[Stillinger-Weber (force field)] Cd3Zn3TeS3Se2 in Cm: aggregate shear-wave velocity V_S = 2.624 km s⁻¹, Debye characteristic temperature from elastic data = 298.9 K
[DFT-PBEsol] Ir2 Sb2 Ta1 Y1 in Pmn2_1, no. 31: aggregate shear-wave velocity V_S = 2.381 km s⁻¹, Debye characteristic temperature from elastic data = 286.8 K
[DFT-PBEsol] Rb2 Se5 in C2/m, no. 12: aggregate shear-wave velocity V_S = 1.526 km s⁻¹, Debye characteristic temperature from elastic data = 162.8 K
[PET-OMat-S (machine-learned potential)] Ru2Co4NiPtAl8 in I4/mmm: aggregate shear-wave velocity V_S = 3.619 km s⁻¹, Debye characteristic temperature from elastic data = 514.9 K
[EAM (force field)] Ag2 Al15 Co3 Ni1 in Cm, no. 8 (remark: doubtful: it relaxed to a cell whose proportions differ from the given one's by over 8%): aggregate shear-wave velocity V_S = 2.944 km s⁻¹, Debye characteristic temperature from elastic data = 393.6 K
[PET-OMat-S (machine-learned potential)] Ni2 Pd4 Sn1 Sr2 in C2, no. 5: aggregate shear-wave velocity V_S = 1.809 km s⁻¹, Debye characteristic temperature from elastic data = 225.1 K
[PET-MAD-S 1.6 (machine-learned potential)] BeCd3Te3Se in R3m: aggregate shear-wave velocity V_S = 1.820 km s⁻¹, Debye characteristic temperature from elastic data = 195.3 K
[DFT-PBEsol] Mg2 Nb2 O7 in C2/m, no. 12: aggregate shear-wave velocity V_S = 2.923 km s⁻¹, Debye characteristic temperature from elastic data = 411.7 K
[DFT (r2SCAN)] Au1 Ir1 Nb3 V3 in R3, no. 146: aggregate shear-wave velocity V_S = 2.916 km s⁻¹, Debye characteristic temperature from elastic data = 388.5 K
[SevenNet-0 (machine-learned potential)] As1 Cs1 P1 Ru2 in Cmcm, no. 63: aggregate shear-wave velocity V_S = 1.692 km s⁻¹, Debye characteristic temperature from elastic data = 195.5 K
[SevenNet-0 (machine-learned potential)] V3NiIr2 in C2/m (remark: doubtful: it relaxed to a cell whose proportions differ from the given one's by over 8%): aggregate shear-wave velocity V_S = 1.743 km s⁻¹, Debye characteristic temperature from elastic data = 249.2 K
[DFT-PBEsol] Cd1 Ga2 La2 Zn2 in C2/m, no. 12: aggregate shear-wave velocity V_S = 2.124 km s⁻¹, Debye characteristic temperature from elastic data = 253.1 K